DFT results

Within PBEsol, KPS3 (Immm) is found to have a mean electronic dielectric constant ε_∞ of 4.426 and a static refractive index n(0) averaged over directions of 2.104. Within r2SCAN, tetragonal NaRbTe (#129) is found to have an effective mass of electrons of 0.24 m0. Within PET-MAD-S 1.6 (machine-learned potential), In2Al5Sb7 (R3m) is found to have an arithmetic mean of the Voigt and Reuss shear moduli of 23.89 GPa, an E_Hill of 61.52 GPa, a C11 of 84.83 GPa, a C12 of 32.34 GPa, a C13 of 26.79 GPa and a C33 of 93.45 GPa. monoclinic ordered Si1.5Ge0.5C3 (#8) (-0.75% biaxial strain in the (100) plane) was studied in LAK, where its calculated E_g equals 1.22 eV.